Compound; System; Method; Remark; Log10 of the rate of crossing the barrier in s⁻¹ (from the gas at 1 Torr, per free site, 25 °C); Log10 of the rate of crossing the barrier in s⁻¹ (from the gas at 1 Torr, per free site, 250 °C); Log10 of the rate of crossing the barrier in s⁻¹ (from the gas at 1 Torr, per free site, 600 °C); Log10 of the rate constant of crossing the barrier in s⁻¹ (from the adsorbed state, 25 °C); Log10 of the rate constant of crossing the barrier in s⁻¹ (from the adsorbed state, 250 °C)
Ge(100)-(2×1) passivated with one Cl per dimer atom (two per dimer); "etch step (*Ge)2GeCl2 + Cl2(g) → (*Ge)GeCl3 + *GeCl (Cl2 breaking the Ge-Ge back bond; once the site has reacted with 1 Cl2), 1.28 nm² slab cell"; transition-state theory on HSE06-D3(BJ)//r2SCAN+rVV10 with a ωB97M-V cluster correction; "r2SCAN+rVV10 missed its lab check on barriers; a lower path may exist; includes the strain of a crowded layer"; -9.0; -4.1; -1.4; -2.8; 3.4